Computed values

DFT-r2SCAN run on Rb4SeS5 [Cm] finished: static permittivity = 6.9
DFT-PBEsol run on Ca2Li2BrCl5 [P1] finished: static permittivity = 8.7
DFT-r2SCAN run on Au2K2RbCsSb2 [Pm], -1.5% biaxial strain in the (001) plane (remark: doubtful) finished: static permittivity = 11.9
DFT-PBEsol run on PbTiO3 [P21/m] finished: static permittivity = 24.8 [measured: PbTiO3 (perovskite, P4mm): static permittivity = 200 (approximate value)]
DFT-r2SCAN run on ZnSr2Te2F2 [P-4m2], +3.6% biaxial strain in the (100) plane, other dimensions held finished: static permittivity = 14.7
DFT-PBEsol run on KAsF4 [C2], +1.5% biaxial strain in the (001) plane, other dimensions held finished: static permittivity = 7.5
DFT-PBEsol run on LiNbO3-type SnZnO3, +2.25% uniaxial strain along [0001], other dimensions held (remark: doubtful) finished: static permittivity = 17.8
SOGGA run on defect chalcopyrite CdAl2Se4 [I-4], on the lattice of MgAl2Se4 finished: static permittivity = 9.3
DFT-PBEsol run on K3ClBr2 [P-3m1], at 1.5 GPa finished: static permittivity = 4.7
r²SCAN+D3(BJ) run on Al5N3O3 [Pmm2] finished: static permittivity = 6.7
DFT-PBEsol run on Hf2N2Se [Immm] finished: static permittivity = 26.1
DFT-r2SCAN run on HgCdC4N4S4 [I-4], on the lattice of HgZnC4N4S4 finished: static permittivity = 6.3